formula	symmetry	functional	result
BiI3	Pnma	r2SCAN+D4	net magnetization 0.00 μB per atom
ThZrI4	P21/m	r2SCAN+rVV10	D_calc 6.68 g cm⁻³; decomposition energy (negative if stable) 35 meV/atom; atomisation energy per atom 4.16 eV per atom